Calculated properties

crystal  space group  system  theory  remark  result
monoclinic HfO2  P2_1/c, no. 14  interstitial titanium (Ti_i), charge 0, atom: O with 1 Ti at 2.06 Å and 3 Hf at 2.09 to 2.16 Å, 2.1 Å from the defect  r2SCAN  the ground state's spin is unsure  Bader charge of O (ground state) -1.33 e; change in the Bader charge of O (from the perfect crystal) -0.04 e
hexagonal La2O3(0001) hydroxylated to 10.0 OH groups/nm²  -  surface O atom (bonded to H and 3 La, and to Hf of the adsorbate; donating an H bond to O; 0.1 Å below the adsorbate-free surface's top heavy atom) beside the adsorbed product of the step O-Hf(NMe2)3* + H2O → O-Hf(NMe2)2(OH)* + HNMe2 (earlier: Hf(NMe2)4 binds at O-H and loses NMe2 as HNMe2), areal coverage of 0.83 per square nanometer  r²SCAN on r²SCAN+rVV10 geometries  one of several forms of this termination; the surface is metastable, as it has a lower form; the product may have lower forms; a little less sure, as it converged slowly  Bader charge of O (with the core hole, counting its charge) -0.85 e